Computed values

HSE06 on r2SCAN geometries predicts that a recoiling Si atom in Si in Fd-3m (bonded to 4 Si, 144-atom cell at 0 K, kicked along [0.03 -1 0.37], 43° from pointing at a bonded neighbour, on a line that passes 1.2 Å from the Si atom 4.3 Å ahead, one trajectory after a recoil of 15.7 eV) (remark: not checked against measurements) has a trajectory's peak potential energy above that of the defect-free crystal of 13.96 eV.
optB88-vdW//rev-vdW-DF2 gives SiH2 adsorbed on the Ru(10-11) surface (remark: the same calculation in rev-vdW-DF2 missed its lab check; some starts fell apart, so it may be short-lived) an energy of formation from SiH4(g) and H2(g) of -2.03 eV.
ωB97M-V//ωB97X-D3(BJ) predicts that the gas-phase dissociative electron attachment e⁻ + ZnMe(NHMe) → Zn(NHMe) + CH3⁻ (remark: not checked against measurements) has an Eth (thermochemical, 0 K) of 3.23 eV.
RPA@PBEsol//r2SCAN+rVV10 gives atomic Cl adsorbed on clean Pd(111) (0.95/nm² coverage) (remark: not checked against measurements) an adsorption energy, negative when adsorption is favourable of -2.83 eV.
DD-PBE0 on HSE06 geometries gives In on Hf's site next to a vacancy of O in monoclinic HfO2 in P21/c (charge 0, spin 1/2, on the O site with 3 Hf at a mean 2.08 Å, about C1 symmetry, nucleus: Hf with 6 O at 1.99 to 2.22 Å, 3.26 Å from the atom with the most spin) (remark: this charge is never the stable one) a Voronoi spin population of the atom of 0.104 electrons.
PBEsol ΔSCF on r2SCAN+rVV10 geometries gives a C atom (in C2H6NSn; bonded to 3 H and N) of reacted Sn(NMe2)4 (split into C2H6NSn (on Si and Ti), 2 × C2H6N (on Ti) and C2H6N (on Si)) on bare C54-TiSi2(001) (coverage 0.64 per nm²) (remark: not checked against measurements; the thin slab distorts; the surface is metastable, as it has a lower form; other products may be lower; the hole is probably overscreened in this small cell; a charge-transfer final state, so the main line may lie higher) a C 1s BE shift vs. C bonded to 3 H and N in Sn(NMe2)4(g) (WF of adsorbate-free surface added) of -1.12 eV.
r2SCAN+rVV10 gives FeCp2 adsorbed on α-cristobalite SiO2(101) with 4.9 single silanols per nm² (molecular adsorbate, areal density 0.61 nm⁻²) an E_def(surface) of 0.20 eV, a ΔE_def of the adsorbate of 0.01 eV, a ΔE_int of the deformed adsorbate and slab of -0.91 eV and a ΔEc,nl on adsorption (nonlocal dispersion term) of -0.37 eV.
DD-PBE0 on HSE06 geometries gives a B-for-Si substitution adjacent to a Si vacancy defect in zinc-blende Si0.5Ge0.5 (an ordered alloy, charge 0, spin 1/2, about Cs symmetry, nucleus: Si with 4 Ge at 2.40 to 2.41 Å, 6.11 Å from the atom with the most spin, mean of 2 alike) a Voronoi spin population of the atom of 0.019 electrons.
rev-vdW-DF2//r2SCAN+rVV10 predicts that the reaction N-H* + Hf(NMe2)4 → N-Hf(NMe2)3* + HNMe2 (Hf(NMe2)4 = tetrakis(dimethylamido)hafnium) at a full inhibitor layer of HCOOH (bound by HCOOH + NH2* → CHO2* + NH3; 4.3 per nm²), less one molecule per cell, on a-Si3N4 slab terminated by NH2 (4.3 nm⁻²) and NH (4.3 nm⁻²) (A = 1.16 nm² per cell) (remark: not checked against measurements; its edge-sharing tetrahedra may be unusually reactive; one patch of a glass that a learned potential made; other bonds change too; the separated products may be too high; the slab has a lower form) has a ΔE, separated reactants → separated products of -1.55 eV.
harmonic transition-state theory on optB88-vdW//rev-vdW-DF2 predicts that the reaction Mo((CH3)3CNH2)((CH3)3CN)N* → Mo((CH3)3CN)N* + (CH3)3CNH2* on Mo/N-terminated β-Mo2N(001) (remark: the same calculation in rev-vdW-DF2 missed its lab check on barriers) has a lg(k_fwd/s⁻¹) at 200 °C of 3.1, a lg(k_fwd/s⁻¹) at 300 °C of 5.0 and a lg(k_fwd/s⁻¹) at 400 °C of 6.3.
PBE0-D3(BJ)//ωB97X-D3(BJ) gives the removal of OH from gaseous Be(OH)2 to leave Be(OH) (remark: not checked against measurements) a bond dissociation energy D_0 of 5.67 eV.
HSE06 hybrid DFT predicts that a near-interface interstitial H atom in the Al2O3-on-Al0.25Ga0.75N(0001) stack (5.0 Å into the Al0.25Ga0.75N from interface 2, the N face, (000-1), of Al0.25Ga0.75N against Al2O3, bonded to 1 Ga + 1 N at charge +1, bonded to 1 Al + 2 Ga at charge -1) (remark: one site in one model) has a net spin magnetic moment in charge state 0 of 1 Bohr magnetons, an IAO charge of the H atom, charge state 0 of 0.04 e and a largest atomic Hirshfeld spin population, on H, charge state 0 of 0.35 Bohr magnetons.
HSE06 on r2SCAN geometries gives an In atom (bonded to 5 O; 2.79 Å from the defect) at interstitial H (charge -1; as a hydroxyl; nearest metals Zn at 2.6 Å, In at 2.7 Å, In at 2.8 Å, Zn at 2.9 Å and Zn at 2.9 Å) in non-crystalline In-Zn oxide of metal composition In:Zn = 1:3 (remark: such values missed their lab check, which had only other elements; a learned potential made the glass; it may ionize in a larger cell; metals trap two of the electrons, and in HSE06 such forms are almost never as stable as charge +1) a ¹¹⁵In C_Q of 84 MHz.
r2SCAN meta-GGA predicts that N on O's site in amorphous In-Zn oxide (In:Zn = 2:1) (charge +1, as N bonded to an O, with O bonded to Zn at 2.01 Å, In at 2.11 Å, and N bonded to In at 2.14 Å, In at 2.15 Å, In at 2.30 Å) (remark: a learned potential made the glass) has a d(O–N) of 1.491 Å, a largest harmonic vibrational wavenumber with only the defect atoms free to move of 806 1/cm, a Bader charge on that O atom of -0.88 e and a Bader charge on that N atom of -0.83 e.
HSE06 on r2SCAN geometries predicts that an O atom (bonded to 3 In and 1 Ga at 1.91 to 2.58 Å) in amorphous In-Ga oxide (In:Ga = 3:1) (defect-free, quenched sample 2) (remark: such values missed their lab check; a learned potential made the glass) has an oxygen-17 quadrupolar coupling C_Q of -2.47 MHz.
scalar-relativistic LDA predicts that the Be–Re pair (neutral atoms, isolated) (lowest-energy state found, zero impact parameter, as a function of c.m. collision energy) (remark: not checked against measurements) has a minimum approach distance at an energy of 300 eV of 0.579 Å, a minimum approach distance at an energy of 1000 eV of 0.3874 Å and a minimum approach distance at an energy of 3000 eV of 0.2481 Å.
r2SCAN+rVV10 predicts that the reaction InMe3 → InMe2* + Me* (dissociative adsorption) on bare Ir(111) surface (A = 1.02 nm² per surface cell) (remark: this method missed its lab check on barriers; no saddle was found) has an Ea from the start of the path of 0.00 eV.
r2SCAN+rVV10 with HSE06 band edges predicts that an Al-for-Mo substitution in 2H-MoS2 in P6_3/mmc, #194 (μi = μi(pure element) for every species) (remark: not checked against measurements) has an energy of defect formation with the Fermi level at the gap centre of 2.82 eV and a q minimizing the formation energy E_f(q) at EF = Eg/2 above the VBM of -1 e.
PBE0-D3(BJ) predicts that the gas-phase reaction Ga(NEtMe)3 → GaH(NEtMe)2 + MeN=CHMe (remark: not checked against measurements) has a HTS − H_reactants at 298 K, single step of 156.3 kJ mol⁻¹ and a one-step entropy change on activation at 298 K and 1 bar of -15 J/(mol K).
LAK on r2SCAN geometries gives an H atom (of a hydroxyl; nearest O at 0.987 and 1.79 Å; its O has Ga at 1.97 Å (which has 5 O), In at 2.14 Å (5 O)) at an O vacancy holding two H (charge +2; as one H on metal and a hydroxyl; the missing O was bonded to 3 In and 1 Zn; nearest metals In at 2.1 Å, In at 2.1 Å, In at 2.6 Å, Zn at 2.7 Å and Ga at 3.2 Å) in amorphous InGaZnO4 (cooled at 3 K/ps) (remark: such values missed their lab check, which had only other elements; a learned potential made the glass) a ²H quadrupole coupling C_Q (eQV_zz/h) of 0.225 MHz and an asymmetry parameter of the nuclear quadrupole interaction of 0.06.
r2SCAN+rVV10 on rev-vdW-DF2 geometries gives an ordered monolayer of the phosphonic acid C18H39O3P (R-PO(OH)2 → RPO3* + H2, R = octadecyl) on pristine Cu(111) (surface density 3.64 molecules per nm², 1 in each cell) (remark: this kind of calculation missed its lab check; such changes were mostly too negative) a coating-induced work function change of -0.79 eV.
r2SCAN meta-GGA gives an H atom (neighbours Ga at 1.60 Å (which has 3 O), Zn at 1.85 Å (3 O); nearest O at 2.64 and 2.65 Å) at an O vacancy holding two H (charge +1; as one H on metal and a hydroxyl; the missing O was bonded to 2 Ga and 2 Zn; nearest metals Zn at 1.7 Å, Ga at 1.9 Å, Ga at 2.3 Å, Zn at 2.5 Å and Ga at 3.4 Å) in a-In–Ga–Zn–O with cation ratio In:Ga:Zn = 1:3:2 (remark: not checked against measurements; a learned potential made the glass; it may ionize in a larger cell; this form is never the stable one in HSE06) a Fermi contact term of the ¹H hyperfine interaction of 45.5 MHz, a ¹H HFCC (smallest-magnitude principal component) of 37.4 MHz, a principal hyperfine parameter Aii of ¹H (second largest in magnitude) of 38.5 MHz and an A_max(¹H) (hyperfine principal value of largest magnitude) of 60.5 MHz.
ωB97X-D3(BJ) predicts that gaseous SiCl3(SH) (name: trichloro(sulfanyl)silane) has an E_ZPE of 0.429 eV, a lowest harmonic wavenumber ν̃_min of 118 1/cm and a highest harmonic frequency of 2743 1/cm.
RPBE//rev-vdW-DF2 gives the decomposition of chemisorbed or physisorbed CH3C(O)CHC(CH2)O to surface-bound CH3CCHC(CH2)O and O on Co/Si-terminated CoSi(100) (remark: not checked against measurements) a reaction energy relative to isolated adsorbed species, without coadsorbate interactions of 0.27 eV.